DFT results

DFT-r2SCAN run on F impurity at the Sigma 11 (113) symmetric tilt boundary about [1-10] in fcc Cu, on a Cu site at a distance of 1.5 Å from the grain boundary plane, 1 solute atom per 0.85 nm² of boundary (remark: this method missed its lab check) finished: E_seg relative to a substitutional site in bulk Cu (negative if bound) = -0.15 eV